DFT results

- Zr diffusion in Ru (bulk): DFT-PBEsol (remark: the same calculation in r2SCAN missed its lab check) activation energy for migration of the Zr–vacancy pair on Ru sites 2.42 eV